Simulation summary

[DFT (PBEsol)] amorphous SiO2 surface model (OH coverage = 4.1 nm⁻²), band of the Si-O stretch of OH bonded to Hf and Si (one mode per cell) at the reacting site after the step O-H* + HfCl4 → O-HfCl3* + HCl, supercell cross-section 1.5 nm² (remark: not checked against measurements; one small patch, and a learned potential made the glass; the product may have lower forms): surface-normal component of the infrared intensity per cell = 22 km/mol
[r2SCAN meta-GGA] rutile GeO2 [P42/mnm], F on O's site next to N on O's site, charge 0, C2v symmetry, atom: the defect's F, with 3 Ge as neighbours: maximum eigenvalue of the atom's 3×3 on-site Hessian block (all other atoms frozen) = 14.5 eV/Å², second-largest eigenvalue of the single-atom Hessian (all other atoms frozen) = 7.06 eV/Å², on-site force constant along the softest direction (all other atoms fixed) = 4.70 eV/Å²
[PW6B95-D3(BJ)//ωB97X-D3(BJ)] homogeneous gas reaction of IrH(PF3)3 with N2O yielding IrH(O)(PF3)3 and N2 by transfer of an oxygen atom (remark: the same calculation in ωB97M-V missed its lab check on activation energies; strong spin-orbit coupling is left out; a far lower saddle may exist): relative enthalpy of the triplet transition state for step 1 of 2 at 298 K (separated reactants = 0) = 231.4 kJ/mol
[rev-vdW-DF2] H/Ge(111) (1 ML, on-top sites), ordered monolayer of the alkene C20H40 (Ge-H* + R-CH=CH2 → Ge-CH2CH2R*, R = octadecyl), surface density 3.61 molecules per nm², 1 in each cell (remark: not checked against measurements): grafting energy per molecule from the vapour onto the ungrafted surface (favourable when negative) = -2.81 eV, grafting energy per unit area from the vapour onto the ungrafted surface (negative = favourable) = -10.1 eV/nm²
[r2SCAN-D4/SMD//B3LYP-D4] Ge-O bond breaking by H3PO4(aq) in GeO2 modeled as a Ge(OH)3-OGe(OH)3 cluster, 4 extra explicit H2O, [etchant] = 1 M, associative pathway (remark: this method missed its lab check): Gibbs free energy change from the separated reactants to the product complex at 25 °C = 4.2 kJ/mol
[ωB97X-D3(BJ)] abstraction Nb(CH3O)5(g) + CH3(g) → Nb(CH3O)4(HCHO)(g) + CH4(g): C–H bond distance (reacting bond, first reactant) = 1.10 angstrom, Mayer bond order of the first reactant's reacting carbon–hydrogen bond = 0.96, Hirshfeld atomic charge on niobium in reactant 1 = 1.00 e, Hirshfeld atomic charge of the carbon at the reaction centre in the first reactant = -0.03 e
[r2SCAN+rVV10] Si(111), with one H on each top Si atom, etch step (*Si)GeH2(OH) + HF(g) + H2O(g) → *SiH + GeH2F(OH)(g) + H2O(g) (HF breaking the last Ge-Si back bond, with H2O as the proton's relay), 1.15 nm² cell (remark: its k-points omit Γ, so the gap may be too wide; the reference surface relaxed to a lower form): slab HOMO energy vs. vacuum before the reaction step = -5.31 eV, LUMO level of the slab before the etch step (E_vac = 0) = -3.88 eV, highest occupied orbital energy ε_HOMO of the slab relative to E_vac (post-step, any volatile product removed) = -5.05 eV, E_LUMO − E_vac of the slab (after the step, any gaseous product desorbed) = -3.62 eV
[harmonic transition-state theory on RPBE//rev-vdW-DF2] the reaction Sc(Me-amd)Cp2* → Sc(cyclo[CCHCHCHCH])(Me-amd)(Cp)* + H* on Al/Sc-terminated Al3Sc(111) precovered with 10.3 Sc per nm², 2.03 nm² cell, Me-amd: N,N'-dimethylacetamidinate (remark: the program warned about an electronic state; an adsorbate's ring lies on the surface, and has nearly left its metal; an adsorbed state may be short-lived; it may split as it lands; the barrier may be far too high, as the path may not begin at the reactant's lowest pose; the surface itself rearranges; the barrier may be far too high, as the top wasn't joined to the reactant; no saddle, as the path falls straight to the products; may be too fast, as any rise to the separated fragments isn't counted): log10 of the forward rate coefficient in s⁻¹ at 200 °C = 0.9, log10 of the forward rate coefficient in s⁻¹ at 300 °C = 2.8, log10 of the forward rate coefficient in s⁻¹ at 400 °C = 4.2
[PBEsol on rescaled r2SCAN geometries] orthorhombic iridium monosilicide [Pnma], freestanding 0.83-nm-thick (101)-oriented thin film, 12 atomic layers thick, Ir surface and Si subsurface layers on each side, 0.21 Å apart before relaxation (remark: functionals differ widely on its moments): max. site magnetic moment = 0.00 μB
[r2SCAN on HSE06 geometries] m-zirconia, Ti_Zr-Hf_Zr, charge -1, spin 1/2, about C1 symmetry, nucleus: O with 3 Zr at 2.14 to 2.25 Å and 1 Ti at 2.20 Å, 2.2 Å from the atom with the most spin (remark: in a test radical the isotropic part was over 25% off the all-electron value): isotropic ¹⁷O hyperfine constant A_iso = 1.07 MHz, anisotropic part b of the ¹⁷O hyperfine interaction (A∥ = a_iso + 2b) = -1.49 MHz
[r2SCAN meta-GGA] orthorhombic silicon carbodiimide nitride [Aea2], Cu_Si (remark: the spin is unsure): local magnetic moment on the Cu atom in charge state +2, within its PAW sphere = 0.39 μB, local magnetic moment on the Cu atom in charge state 0, within its PAW sphere = 0.85 μB, local magnetic moment on the Cu atom in charge state -1, within its PAW sphere = 0.80 μB, local magnetic moment on the Cu atom in charge state -2, within its PAW sphere = 0.61 μB
[HSE06 hybrid DFT] Mg3CdTe4 [P-43m], Ge on Te's site, an ordered alloy: Ge–Te nearest-neighbour bond length for charge +4 = 2.76 angstrom, Ge off-site displacement, q = +4 = 2.36 angstrom, Ge–Cd nearest-neighbour bond length for charge +2 = 2.56 angstrom, Ge off-site displacement, q = +2 = 2.31 angstrom, Ge–Cd nearest-neighbour bond length for charge 0 = 2.63 angstrom, Ge off-site displacement, q = 0 = 0.10 angstrom